Task: estimate the DFT-PBEsol result for Cu₂ZnGeS₂Se₂ (space group No. 5).
Answer: formation energy -0.41 eV atom⁻¹

Task: estimate the PET-OMat-S (machine-learned potential) result for Pt₇Pd₂ (space group No. 189) (remark: without LO-TO splitting).
Answer: highest-frequency Γ mode without LO–TO splitting 184 cm⁻¹

Q: What does PET-MAD-S 1.6 (machine-learned potential) give for Sc₅InN₆ (space group No. 10)?
A: The V/N is 11.5 Å^3/atom.

Q: What does DFT-r2SCAN give for Sr₃Ga₂As₄ (space group No. 15) ((100) biaxial strain, ε = -1.6%)?
A: The directional harmonic mean hole mass ⟨1/mh*⟩⁻¹ is 0.266 m_e, the energy difference ΔE with respect to the unstrained lattice is 4.870 meV per atom and the mean in-plane stress (negative in compression) is -1.779 GPa.

Q: What does PET-OMat-S (machine-learned potential) give for Na₂LiPSe₄ (space group No. 82)?
A: The lowest optical phonon frequency at Γ (imaginary shown as negative) is 39.97 cm⁻¹.

Q: What does DFT-PBEsol give for MgCdZnTe3 (space group P63mc)?
A: The V/N is 31.6 Å^3/atom.

Task: estimate the DFT-PBEsol result for Pd4CuAgSn2 (space group P4/nmm) (remark: doubtful: two programs disagree under PBEsol).
Answer: power reflection coefficient at 589 nm 54.28 % and n(589 nm) 1.363

Task: estimate the HSE12s result for ordered AlP₀.₅Sb₀.₅ (space group No. 156).
Answer: theoretical band gap 0.88 eV

Task: estimate the N12-SX result for Ga₄Al₂As₃Sb₃ (space group No. 156) (+3% (0001) biaxial strain, out-of-plane dimension fixed).
Answer: theoretical smallest direct gap 0.195 eV

Q: What does DFT-r2SCAN give for Co5Ge3 (space group Cmmm) (+2.4% biaxial strain in the (010) plane)?
A: The magnetic moment per atom is 0.28 μB per atom.

Q: What does r2SCAN+rVV10 give for NbWSe₂Te₂ (space group No. 156) ((0001) biaxial strain, ε = +0.5%)?
A: The energy difference ΔE with respect to the unstrained lattice is 0.568 meV per atom and the mean in-plane stress (negative in compression) is 0.848 GPa.

Task: estimate the DFT (LDA) result for C₅H₈Se₃ (space group No. 15) (lattice fixed to that of C₅H₈Te₃).
Answer: directional harmonic mean hole mass ⟨1/mh*⟩⁻¹ 3.314 m_e